C2H8Cl2CuN4 in #15 was studied in r2SCAN+rVV10, where its stiffness coefficient c46 equals -4.3 GPa.
Within r2SCAN+rVV10, C26H20N4O18Tb2 in #2 is found to have a stiffness coefficient c11 of 37.4 GPa, a stiffness coefficient c12 of 15.1 GPa, a stiffness coefficient c13 of 20.3 GPa, a stiffness coefficient c22 of 67.2 GPa, a stiffness coefficient c23 of 15.5 GPa and a stiffness coefficient c33 of 27.5 GPa.
Within r2SCAN+U, CaTiVO5 in C2/c (remark: elastically unstable) is found to have a stiffness coefficient c46 of 61.8 GPa.
Within r2SCAN meta-GGA, ScZrP2 in #123 is found to have a stiffness coefficient c11 of 222 GPa, a stiffness coefficient c12 of 105 GPa, a stiffness coefficient c13 of 41.4 GPa, a stiffness coefficient c33 of 292 GPa, a stiffness coefficient c44 of 61.0 GPa and a stiffness coefficient c66 of 122 GPa.
Ca3PdPt2 in #65 was studied in r2SCAN meta-GGA, where its stiffness coefficient c44 equals 34.9 GPa, its stiffness coefficient c55 equals 34.7 GPa and its stiffness coefficient c66 equals 15.7 GPa.
Cu3Al14S24 in #8 was studied in r2SCAN meta-GGA, where its stiffness coefficient c11 equals 155 GPa, its stiffness coefficient c12 equals 62.5 GPa, its stiffness coefficient c13 equals 48.9 GPa, its stiffness coefficient c22 equals 159 GPa, its stiffness coefficient c23 equals 55.5 GPa and its stiffness coefficient c33 equals 162 GPa.
Within r2SCAN+rVV10, In(O2)F4 in #12 is found to have a stiffness coefficient c46 of -6.2 GPa.
CaGaAlSe4 in #125 was studied in r2SCAN+rVV10, where its stiffness coefficient c11 equals 54.4 GPa, its stiffness coefficient c12 equals 32.0 GPa, its stiffness coefficient c13 equals 19.8 GPa, its stiffness coefficient c33 equals 117 GPa, its stiffness coefficient c44 equals 24.1 GPa and its stiffness coefficient c66 equals 25.4 GPa.
Pd8Au2Te in C2/m was studied in r2SCAN meta-GGA, where its stiffness coefficient c11 equals 247 GPa, its stiffness coefficient c12 equals 140 GPa, its stiffness coefficient c13 equals 118 GPa, its stiffness coefficient c22 equals 192 GPa, its stiffness coefficient c23 equals 151 GPa and its stiffness coefficient c33 equals 237 GPa.
Mg3CdO4 in Cmmm was studied in r2SCAN meta-GGA, where its stiffness coefficient c11 equals 305 GPa, its stiffness coefficient c12 equals 106 GPa, its stiffness coefficient c13 equals 72.9 GPa, its stiffness coefficient c22 equals 270 GPa, its stiffness coefficient c23 equals 101 GPa and its stiffness coefficient c33 equals 298 GPa.
Within r2SCAN meta-GGA, Mg8Ga2Ge in #12 is found to have a stiffness coefficient c44 of 30.4 GPa, a stiffness coefficient c55 of 19.3 GPa, a stiffness coefficient c66 of 29.6 GPa, a stiffness coefficient c15 of -12.2 GPa, a stiffness coefficient c25 of 0.6 GPa and a stiffness coefficient c35 of 4.1 GPa.
Within r2SCAN meta-GGA, Gd2Zn(SO4)2(TeO3)2 in #2 is found to have a stiffness coefficient c44 of 36.8 GPa, a stiffness coefficient c55 of 37.4 GPa, a stiffness coefficient c66 of 23.7 GPa, a stiffness coefficient c14 of 9.1 GPa, a stiffness coefficient c15 of -10.1 GPa and a stiffness coefficient c16 of 16.8 GPa.
C14H20MnN2O10 in #2 was studied in r2SCAN+rVV10, where its stiffness coefficient c44 equals 7.1 GPa, its stiffness coefficient c55 equals 9.1 GPa, its stiffness coefficient c66 equals 10.9 GPa, its stiffness coefficient c14 equals 0.9 GPa, its stiffness coefficient c15 equals 1.9 GPa and its stiffness coefficient c16 equals 3.1 GPa.
Within r2SCAN meta-GGA, RbPuP2S7 in #14 is found to have a stiffness coefficient c46 of 1.8 GPa.
Within r2SCAN+rVV10, Ba2Zn2SnAs4 in C2/m is found to have a stiffness coefficient c11 of 82.5 GPa, a stiffness coefficient c12 of 33.3 GPa, a stiffness coefficient c13 of 32.2 GPa, a stiffness coefficient c22 of 90.7 GPa, a stiffness coefficient c23 of 47.1 GPa and a stiffness coefficient c33 of 91.2 GPa.
Nb4VO12 in #1 was studied in r2SCAN+U, where its stiffness coefficient c44 equals 46.6 GPa, its stiffness coefficient c55 equals 49.5 GPa, its stiffness coefficient c66 equals 65.9 GPa, its stiffness coefficient c14 equals 10.3 GPa, its stiffness coefficient c15 equals -4.0 GPa and its stiffness coefficient c16 equals -3.3 GPa.
V2FeGe in #40 was studied in r2SCAN meta-GGA, where its stiffness coefficient c11 equals 327 GPa, its stiffness coefficient c12 equals 82.9 GPa, its stiffness coefficient c13 equals 91.6 GPa, its stiffness coefficient c22 equals 289 GPa, its stiffness coefficient c23 equals 142 GPa and its stiffness coefficient c33 equals 298 GPa.
Zr11VO24 in #25 was studied in r2SCAN+U, where its stiffness coefficient c44 equals 23.2 GPa, its stiffness coefficient c55 equals 14.9 GPa and its stiffness coefficient c66 equals 151 GPa.
Ca2Co5B4 in #69 was studied in r2SCAN meta-GGA, where its stiffness coefficient c11 equals 325 GPa, its stiffness coefficient c12 equals 86.3 GPa, its stiffness coefficient c13 equals 98.5 GPa, its stiffness coefficient c22 equals 248 GPa, its stiffness coefficient c23 equals 125 GPa and its stiffness coefficient c33 equals 344 GPa.
Bi4FeAl7O18 in #3 was studied in r2SCAN+U, where its stiffness coefficient c46 equals 0.3 GPa.
Within r2SCAN+rVV10, CF4 in #15 is found to have a stiffness coefficient c11 of 21.8 GPa, a stiffness coefficient c12 of 5.6 GPa, a stiffness coefficient c13 of 5.3 GPa, a stiffness coefficient c22 of 19.5 GPa, a stiffness coefficient c23 of 4.0 GPa and a stiffness coefficient c33 of 20.7 GPa.
ordered Sr0.875Ca0.125 in #225 was studied in r2SCAN meta-GGA, where its stiffness coefficient c11 equals 14.4 GPa, its stiffness coefficient c12 equals 11.2 GPa and its stiffness coefficient c44 equals 13.9 GPa.
Within r2SCAN meta-GGA, LaMg2Ga in #63 is found to have a stiffness coefficient c11 of 92.1 GPa, a stiffness coefficient c12 of 25.9 GPa, a stiffness coefficient c13 of 47.3 GPa, a stiffness coefficient c22 of 109 GPa, a stiffness coefficient c23 of 20.7 GPa and a stiffness coefficient c33 of 56.2 GPa.
La4AsP2Te in #10 was studied in r2SCAN+rVV10, where its stiffness coefficient c46 equals 21.4 GPa.